Crystal & Space group & Case & Functional & Remark & Result & measured \\
\hline
lead iron iodide (PbFe$_{2}$I$_{6}$) & C2/m, No. 12 & - & BEEF-vdW & doubtful: it includes the strain energy of another functional's geometry & formation energy -0.46 eV per atom & PbFe2I6 (phase not stated): formation enthalpy -425.1 kJ/mol \\
orthorhombic bismuth metasilicate & Cmc2$_{1}$, No. 36 & -3% uniaxial strain along [100] & r2SCAN+D3(BJ)-ATM+SOC & - & energy relative to the unstrained cell 3.688 meV/atom; uniaxial stress, positive in tension -2.784 GPa & - \\